At the r2SCAN on r2SCAN+rVV10 geometries level, a free-standing (111) film of 6 cation layers cut from polar orthorhombic (Pca21) ZrO2 (polar axis c, with 1 × (OH⁻ added on the positive face and H⁺ added on the negative face), doped with 1 Si for Zr per 46 Å² cell, dopants in the outermost cation layer at the polarization's positive face) (remark: not checked against measurements) shows a solution energy (taking up α-cristobalite and giving off monoclinic ZrO2) of 0.788 eV per Si. At the RPBE//rev-vdW-DF2 level, the Ta(CH₂)(CH₃)₂Cl₂–H bond-breaking step Ta(CH₃)₃Cl₂* → Ta(CH₂)(CH₃)₂Cl₂* + H* on Al-terminated Al₃Ta(110) with 3.6 CH₃CH(CH₂)CH₃ nm⁻² preadsorbed (supercell area of 1.4 nm²) (remark: the layer rearranges into a higher form than its reference, and a lower one may exist) shows an energy of the transition state relative to the gas-phase reactant of 3.82 eV. At the r2SCAN+rVV10 level, the reaction O-H* + AlEt3 → O-AlEt2* + C2H6 (first ligand exchange) on hydroxylated hexagonal La₂O₃(0001) (10.0 OH nm⁻²) (1.20 nm² supercell) shows a length of the new Al-O bond in the product of 1.76 Å. According to DFT (r2SCAN), Ag_Zr in monoclinic zirconium(IV) oxide (P2₁/c, monoclinic) (charge +1, atom: O with 3 Zr at 2.07 to 2.14 Å, 2.8 Å from the defect) (remark: metastable, as the same atoms form a lower defect; the ground state's spin is unsure) has a Bader charge of O (ground state) of -1.29 e and a change in the Bader charge of O (from the perfect crystal) of 0.07 e. According to r2SCAN on r2SCAN+rVV10 geometries, an F atom (bonded to 2 Mo of the surface) of reacted ClF3 (split into Cl (on Mo) and 3 × F (on Mo)) on Mo(110) with half a monolayer of O adsorbed at three-fold hollows in a (2×1) pattern (coverage 0.89 × 10¹⁴ cm⁻²) (remark: other products may be lower) has a Bader charge of F (ground state) of -0.69 e, a Bader charge of F (with the core hole, counting its charge) of -0.04 e and an adsorbate's gain of Bader electrons with the core hole (which overstates the charge transfer) of 0.41. At the r2SCAN+rVV10 level, (Ba, Hf) co-substituted perovskite SrTiO₃ (4 Ba on Sr sites and 4 Hf on Ti sites per 8 formula units) (a single unstressed quasirandom cell of Cc symmetry, pseudocubic lattice parameters a ≤ b ≤ c) (remark: not checked against measurements) shows a lattice constant a of 4.038 Å, a lattice constant b of 4.050 Å, a lattice constant c of 4.050 Å, a volume per formula unit of 66.21 Å³, a mean bond angle at the anions that join octahedra of 170.1 degrees and a largest deviation of a cell angle from 90° of 0.1 degrees. According to rev-vdW-DF2, the band of the bend of GeH bonded to three Si (2 modes per cell) at the reacting site after the step O-H* + SiMe3(NMe2) → O-SiMe3* + HNMe2 on Si₀.₅Ge₀.₅(100) with OH on the Si atom and H on the Ge atom of every dimer, alternating sides along the row (1.2 nm² surface cell) (remark: one random arrangement of the alloy; the product may have lower forms) has a harmonic wavenumber (intensity-weighted mean) of 537 cm-1. According to LDA on PBEsol geometries, random substitution of aluminum by iridium in Al (aluminium) (Fm-3m, cubic) (concentration of 2.9 per 100 host sites) has a density of states at the Fermi level of 0.39 states/(eV atom). According to DFT (r2SCAN), an O atom (bonded to 2 Ga and 1 Zn; 1.87 Å from the defect) at interstitial H (charge -1; as a hydroxyl; nearest metals Ga at 2.3 Å, Zn at 2.4 Å, Ga at 2.6 Å, Ga at 2.7 Å and Zn at 2.8 Å) in a-GaZnO (Ga:Zn = 1:2) (remark: not checked against measurements; a learned potential made the glass; it may ionize in a larger cell; metals trap two of the electrons, and in HSE06 such forms are almost never as stable as charge +1; without the cell's charged background, about 0.2 eV higher per unit of positive charge; with the core hole its sign may differ) has an initial-state O 1s binding-energy shift (relative to its element's mean in the defect-free film) of 0.68 eV and an initial-state O 1s binding-energy shift (relative to the same atom without the defect) of 0.15 eV. According to LAK on r2SCAN geometries, a Ga atom (bonded to 5 O; 2.82 Å from the defect) at an O vacancy with one H 2.9 Å away (charge -1; as H on metal; the missing O was bonded to 1 In and 2 Ga; the metals nearest to the vacant site are Ga at 1.4 Å, Ga at 1.6 Å, In at 2.2 Å, Ga at 2.8 Å and Ga at 3.5 Å) in a-InGaZnO (In:Ga:Zn = 2:3:1) (remark: such values missed their lab check; a learned potential made the glass; metals trap two of the electrons, and in HSE06 such forms are almost never as stable as charge +1) has a quadrupole coupling C_Q of ⁷¹Ga of -16.1 MHz. At the HSE06 on r2SCAN geometries level, an O atom (bonded to 2 In and 1 Ga at 1.87 to 2.16 Å) in a-InGaZnO (In:Ga:Zn = 1:4:1) (melt-quench model no. 6, without defects) (remark: such values missed their lab check; a learned potential made the glass) shows a quadrupole coupling C_Q of ¹⁷O of 5.80 MHz. According to DFT (r2SCAN), Pt_Si in β-carborundum (N↑ − N↓ equivalent to 2 μB at q = 0 and 3 μB at q = -1) (remark: the spin is unsure; such energies were too low in their lab check) has a vertical emission energy if radiative (electron capture at charge 0) of 0.05 eV, a vertical photoionization energy (electron release from charge -1) of 0.57 eV, a vertical emission energy if radiative (hole capture at charge -1) of 1.15 eV and a vertical photoionization energy (hole release from charge 0) of 1.67 eV. According to ωB97M-V//ωB97X-D3(BJ), the gas-phase protolysis Ru(acac)2(CO)2 + CH3CH(CH3)OH → Ru(CH3CH(CH3)O)(acac)(CO)2 + Hacac (Hacac: acetylacetone (enol), acac: acetylacetonate) (remark: this method missed its lab check on transition metals' reaction enthalpies) has a reaction enthalpy at 298 K of 146.0 kJ/mol, a Gibbs energy of reaction at 100 °C and 1 bar of 139.2 kJ/mol, a Gibbs energy of reaction at 200 °C and 1 bar of 137.4 kJ/mol, a Gibbs energy of reaction at 300 °C and 1 bar of 135.7 kJ/mol and a Gibbs energy of reaction at 400 °C and 1 bar of 134.1 kJ/mol. At the HSE06 on r2SCAN geometries level, bulk AlP (F-43m) in which 3.12% of the aluminum sites are occupied by magnesium (impurity density 7.6×10²⁰ cm⁻³) (periodic dopants in charge state q = 0, undoped lattice parameters from r2SCAN, w/o SOC) (remark: not checked against measurements) shows a dopant scattering potential for holes (rms matrix element times cell volume, between states 0.57 Å⁻¹ apart and 0.15 eV from the band edge) of 64 eV Å³. At the PBEsol ΔSCF on HSE06 geometries level, an As atom (bonded to 1 Al at 2.33 Å and 2 Ga at 2.38 to 2.41 Å; 3.8 Å from the defect's centre; 1.1 Å into the GaAs from the interface) at an As dangling bond (backed by two Ga) (charge -1; 0.5 Å into the GaAs from the interface) in a stack of Al₂O₃/As-terminated GaAs(001) (remark: atoms' shifts narrowly missed their lab check; one small model of the interface) shows a core-level As 3d binding-energy shift (relative to the same atom without the defect) of -0.25 eV, an initial-state part of the As 3d shift (relative to the same atom without the defect) of -0.26 eV and a final-state (screening) part of the As 3d shift (relative to the same atom without the defect) of 0.01 eV. According to DD-PBE0 on HSE06 geometries, Co on Y's site in cubic Y2O3 (Ia-3) (charge -2, spin 1, on the Y site with 6 O at a mean 2.28 Å, about C1 symmetry, nucleus: O with 3 Y at 2.16 to 2.23 Å, 2.86 Å from the atom with the most spin) has an isotropic ¹⁷O hyperfine coupling a of -3.60 MHz, an axial ¹⁷O hyperfine coupling b (A∥ = a + 2b) of -1.56 MHz, a quadrupole coupling eQVzz/h of ¹⁷O of -0.78 MHz and a net spin on the atom (in its Voronoi cell) of 0.013 electrons.